Calculated properties

HSE06 gives a neutral In_Pd center (site 1 of 5) in tetragonal MgPd14In (space group P4/mmm, no. 123) (supercell size: 32 atoms) a density of states within about 0.4 eV of the Fermi level of 0.736 states/eV per atom. HSE12s gives the (001) surface of HgPb2Br4 (space group C2/m) (7.2 Å film) a theoretical band gap of 2.2 eV. vdW-DF3-opt2 predicts that orthorhombic Cu2CdGeSe2Te2 (space group Fmm2, no. 42) has a density of states within about 0.4 eV of the Fermi level of 0.160 states/eV per atom. PBEsol gives the (11-20) surface of K3LaBr6 (space group R-3) (4.1 Å film) an ionization energy of 5.9 eV. HSE06 predicts that a Ge_Sb center in monoclinic LiTl2SbCl6 (space group C2/m, no. 12) (1 in every 4 substituted) has a lattice constant a of 12.61 Å, a lattice constant b of 7.275 Å, a lattice constant c of 7.352 Å, a mean distance from the doped site to its 6 nearest neighbours of 2.469 Å and a change in volume per atom of -1.774 %. SCAN+rVV10 gives a neutral V_Mg center in cubic Mg4AlNbO8 (space group F-43m, no. 216) (supercell size: 56 atoms) a net spin moment of the cell of 2 μB and a largest spin moment on one atom of 0.466 μB. r²SCAN gives tetragonal PtZn3(100) surface (space group I4/mmm, no. 139) (d_slab = 5.7 Å) a work function of 4.4 eV. r²SCAN predicts that Hg substituting for Ag in chalcopyrite AgGaS2 (space group I-42d) (1 in 8) has a substitution energy of 1.4 eV. PBEsol predicts that Zn substituting for Ti in ramsdellite TiO2 (space group Pnma) (1 in 8) has a net spin moment of the cell of 1.956 μB and a largest spin moment on one atom of 0.393 μB. HSE06 predicts that perovskite strontium hafnium sulfide(100) surface (space group Pnma, no. 62) (d_slab = 10.6 Å) has an ionization energy of 6.7 eV. PBEsol predicts that rhombohedral Co2AgAl4 (space group R3m, no. 160) has a net magnetic moment of 0.2 μB/atom. LDA (VWN) predicts that a (111) film of TiAl3 (about 9 Å thick) has a theoretical band gap of 0.0 eV. PBEsol gives monoclinic Fe2Zr3Si4(010) surface (space group C2/m, no. 12) (d_slab = 3.9 Å) a density of states within about 0.2 eV of the Fermi level of 0.799 states/eV per atom. r²SCAN gives trigonal PdNiIn2Bi (space group P3m1, no. 156) a formation energy of -0.2 eV/atom. HSEsol gives a neutral Zn_i center in tetragonal Cr4ZnGaS8 (space group I-4m2, no. 119) (supercell size: 28 atoms) a net spin moment of the cell of 25.78 μB and a largest spin moment on one atom of 3.427 μB. TM gives tetragonal YScAuAg(110) surface (space group P4mm, no. 99) (d_slab = 9.7 Å) a density of states within about 0.2 eV of the Fermi level of 0.924 states/eV per atom. vdW-DF3-opt2 predicts that orthorhombic V9Cu(010) surface (space group Cmmm, no. 65) (d_slab = 7.9 Å) has a work function of 4.8 eV. HSE06 predicts that a neutral V_P center (site 2 of 4) in orthorhombic ordered In0.4Ga0.6P0.8As0.2 (space group Imm2, no. 44) (30-atom cell, chemical potentials of the pure elements) (remark: doubtful: it includes the strain energy of another functional's geometry) has a formation energy of 2.7 eV. WC gives hexagonal HfMoAs(10-10) surface (space group P-62m, no. 189) (d_slab = 12.2 Å) (remark: doubtful: it includes the strain energy of another functional's geometry) a surface energy of 2.3 J/m2. BLYP gives tetragonal Mg7Au2In (space group I4/mmm, no. 139) a density of states within about 0.4 eV of the Fermi level of 0.379 states/eV per atom. r²SCAN gives a neutral V_O center (next to 1 Fe) in monoclinic YFe2O4 (space group C2/m, no. 12) (supercell size: 28 atoms) (remark: doubtful: a label or description may not fit the structure that was computed) a mean outward shift of the defect site's first shell of neighbours of 0.173 Å and a largest shift of a host atom of 2.677 Å. HSE06 gives a freestanding sheet of orthorhombic chromium(III) oxychloride (space group Pmmn, no. 59) (2 monolayers) a net magnetic moment of 1.0 μB/atom. HSE06 predicts that CsKScInO4 (space group P-1) has a volume of 15 Å³/atom. EAM (force field) predicts that trigonal ZrTa3W8 (space group P3m1, no. 156) has a bulk modulus of 231 GPa.